| crystal | case | functional | remark | 0 K thermochemical limit for the reaction [eV] |
|---|---|---|---|---|
| gas-phase dissociative electron attachment e⁻ + GeH2(iBu) → GeH2⁻ + iBu | - | ωB97M-V//ωB97X-D3(BJ) | not checked against measurements | 0.99 |
| the gas-phase dissociative electron attachment e⁻ + Ta(NtBu)(NEtMe)3 → Ta(NEtMe)3⁻ + NtBu | - | r2SCAN-D4//ωB97X-D3(BJ) | not checked against measurements; the double hybrid and the other functionals disagree | 6.14 |
| dissociative ionization of gaseous TiCl3Br into TiCl3 + Br⁺ + 2 e⁻ by electron impact | - | CCSD(T)//ωB97X-D3(BJ) | not checked against measurements; some of this molecule's thresholds have a large triples correction | 14.97 |
| the gas-phase dissociative ionization e⁻ + TiF4(OH2) → TiF4⁺ + H2O + 2 e⁻ | - | PBE0-D3(BJ)//ωB97X-D3(BJ) | not checked against measurements | 14.74 |
| gas-phase dissociative electron attachment e⁻ + RhCp(CO)(py) → RhCp(CO)⁻ + pyridine | py: pyridine | r2SCAN-D4//ωB97X-D3(BJ) | not checked against measurements | -0.02 |
| gas-phase dissociative ionization e⁻ + Rh(EtCp)(CO) → Rh(CO)⁺ + EtCp + 2 e⁻ | - | PBE0-D3(BJ)//ωB97X-D3(BJ) | not checked against measurements; a ground state's spin is unsure | 10.72 |
| electron-attachment-induced cleavage of vapor-phase AlO2 into neutral AlO and the atomic oxygen anion | - | r2SCAN-D4//ωB97X-D3(BJ) | not checked against measurements | 2.54 |
| gas-phase ion-pair formation e⁻ + GeCl3(Me-amd) → GeCl3⁻ + Me-amd⁺ (rearranged) + e⁻ | Me-amd: N,N'-dimethylacetamidinato | ωB97M-V//ωB97X-D3(BJ) | not checked against measurements | 7.61 |
| gas-phase dissociative ionization e⁻ + α-terpinene → C10H15⁺ (SMILES C[C](C)C1=CC=C(C)CC1) + H + 2 e⁻ | parent molecule: 1-isopropyl-4-methyl-1,3-cyclohexadiene | r2SCAN-D4//ωB97X-D3(BJ) | - | 9.04 |
| dissociative electron capture by Fe(PF3)2 in the gas phase giving Fe(PF3) + PF3⁻ | - | PBE0-D3(BJ)//ωB97X-D3(BJ) | not checked against measurements; a ground state's spin is unsure | 1.24 |
| gas-phase dissociative electron attachment e⁻ + SiCl3(NMe2) → SiCl2(NMe2)⁻ + Cl | - | r2SCAN-D4//ωB97X-D3(BJ) | not checked against measurements | 2.53 |
| the gas-phase dissociative electron attachment e⁻ + BH(AsH3) → B(AsH3) + H⁻ | - | r2SCAN-D4//ωB97X-D3(BJ) | not checked against measurements; a ground state's spin is unsure; a species has a lower, rearranged form; the neutral has a lower form | 3.17 |
| AsH3⁺ + B⁻ ion-pair channel in gas-phase electron–B(AsH3) collisions | - | B2GP-PLYP-D3(BJ)//ωB97X-D3(BJ) | not checked against measurements | 9.64 |
| dissociative electron capture by Si(OSiH3) to form Si + SiH3O⁻ in the gas phase | - | PBE0-D3(BJ)//ωB97X-D3(BJ) | not checked against measurements | 2.01 |
| gas-phase dissociative ionization e⁻ + HfCp(NH2) → Hf(NH2)⁺ + Cp + 2 e⁻ | - | ωB97M-V//ωB97X-D3(BJ) | not checked against measurements; spin-contaminated | 10.57 |
| Br⁻ + Cu channel in DEA to gaseous CuBr | - | CCSD(T)//ωB97X-D3(BJ) | not checked against measurements | 0.02 |
| electron-induced heterolytic cleavage HfFCl2 → HfCl2⁺ + F⁻ in the gas phase | - | PBE0-D3(BJ)//ωB97X-D3(BJ) | not checked against measurements | 10.94 |
| electron ionization of gaseous BH(OH2) with neutral loss of BH to leave H2O⁺ and 2 free electrons | - | PBE0-D3(BJ)//ωB97X-D3(BJ) | not checked against measurements; a structure keeps a stray imaginary mode; the neutral has a lower form | 12.88 |
| gas-phase dissociative ionization e⁻ + B(NMe2)2 → B(NMe2) + NMe2⁺ + 2 e⁻ | - | r2SCAN-D4//ωB97X-D3(BJ) | not checked against measurements; a ground state's spin is unsure; the ion is taken intact, though it has a lower isomer | 12.04 |
| the gas-phase dissociative electron attachment e⁻ + SO3 → SO2⁻ + O | - | r2SCAN-D4//ωB97X-D3(BJ) | not checked against measurements | 2.44 |
| reaction SiH2(NSi2H6)(g) + e⁻ → SiH(NSi2H6)⁻(g) + H(g) | - | PBE0-D3(BJ)//ωB97X-D3(BJ) | not checked against measurements | 1.45 |
| gas-phase dissociative ionization e⁻ + i-C4H10 → iBu⁺ (rearranged) + H + 2 e⁻ | parent molecule: isobutane | B2GP-PLYP-D3(BJ)//ωB97X-D3(BJ) | this method's mean absolute error is over its lab check's limit | 10.68 |
| electron ionization of gaseous GaCl(NH3) with neutral loss of GaCl to leave NH3⁺ and 2 free electrons | - | B2GP-PLYP-D3(BJ)//ωB97X-D3(BJ) | not checked against measurements | 10.44 |
| electron-impact cracking of CH2FCN gas to CH2F⁺ + CN + 2e⁻ | parent molecule: fluoroacetonitrile | B2GP-PLYP-D3(BJ)//ωB97X-D3(BJ) | this method's mean absolute error is over its lab check's limit | 14.09 |